SCAN run on TaPd [P4/nmm], -1.6% uniaxial strain along [100] finished: density of states within about 0.2 eV of the Fermi level = 0.504 states/eV per atom, mean Fermi velocity = 4.913 10⁵ m/s, energy relative to the unstrained cell = 1.353 meV/atom, uniaxial stress, positive in tension = -1.660 GPa
LDA (VWN) run on YZn2Si2 [C2/m] finished: density of states within about 0.2 eV of the Fermi level = 0.331 states/eV per atom